Simulation summary

Calculations on Ti3MoSi2 in Fmm2 with MS-B86bl yield a volume of 15.2 Å^3/atom. With DFT (LDA), we obtain for Ba2SrCaBi2Br2 in #160 (remark: doubtful: it includes the strain energy of another functional's geometry) a ΔE_mix vs. R-3m BaCaBiBr and R-3m BaSrBiBr of 6.173 meV per atom. With HISS, we obtain for tantalum monoxide in #166 (8 GPa) a calculated band gap of 0.00 eV. With PET-OMAD-S (machine-learned potential), we obtain for PbLaO2Br in #107 a minimum optical phonon frequency ω_min at the Γ point (imaginary modes negative) of 57.51 1/cm. With hybrid DFT (HSE06), we obtain for Sr6Se3TeS2 in #12 a minimum optical phonon frequency ω_min at the Γ point (imaginary modes negative) of 60.25 1/cm. With AM05, we obtain for Hf2As2Se in #164 a density of states N(E) averaged over approximately EF ± 0.2 eV of 0.050 states/eV per atom. Calculations on RuAl3 in #136 with PET-OMAD-S (machine-learned potential) yield a ΔHf of -0.45 eV per atom. Calculations on ZnYSn2 in #123 with HSEsol (remark: doubtful: the k-mesh, or the interpolation on it, may be too coarse) yield a density of states N(E) averaged over approximately EF ± 0.2 eV of 0.481 states/eV per atom and a mean magnitude of the group velocity on the Fermi surface of 6.229 10⁵ m/s.